Simulation summary

When the (001) surface of YIrO4 (space group P21/c) (3.6 Å film) is calculated with SCAN+rVV10 (remark: doubtful: it includes the strain energy of another functional's geometry), the surface energy σ is 1.32 J/m². When tetragonal Na4SnSe4(001) surface (space group P-421c) (10.9 Å thick film) is calculated with HSEsol, the calculated energy gap is 2.56 eV. Experimentally, bulk Na4SnSe4 (tetragonal) has a band gap of 2.17 eV (single crystal).